Computed values

According to SCAN, Ir₂PbB₂ (I4/mmm) (remark: doubtful: it includes the strain energy of another functional's geometry) has a heat of formation of 0.1 eV/atom. According to PBEsol, Li₂ZnBr₂I₂ (P1) has a heat of formation of -1.2 eV/atom. At the PET-MAD-S 1.6 (machine-learned potential) level, PbSnSe₂ (Amm2) (remark: doubtful: it includes the strain energy of another functional's geometry) shows a heat of formation of -0.5 eV/atom. According to PET-OMat-S (machine-learned potential), Hf5ZrC4N2 (C2/m) has a heat of formation of -1.3 eV/atom. At the HSE06 level, MnSnF6 (P-1) shows a heat of formation of -2.8 eV/atom. At the r2SCAN level, VCoCd₂ (P4/mmm) shows a heat of formation of 0.3 eV/atom. At the HSE06 level, Cs₂Cu₂HfSe₄ (C2) shows a heat of formation of -1.0 eV/atom. At the WC level, BaYSi4 (P6/mmm) (remark: doubtful: it includes the strain energy of another functional's geometry) shows a heat of formation of -0.5 eV/atom. At the SevenNet-0 (machine-learned potential) level, CuAl2-type In₂Cu shows a heat of formation of 0.0 eV/atom. According to PBEsol, Cs₃PO₂S₂ (Imm2) has a heat of formation of -1.6 eV/atom. At the MS-PBEl level, MgZrRuRh (P4̄2m) (remark: doubtful: it includes the strain energy of another functional's geometry) shows a heat of formation of -0.6 eV/atom. According to MACE-MPA-0 (machine-learned potential), ZnHgSSe (P3m1) has a heat of formation of -0.4 eV/atom.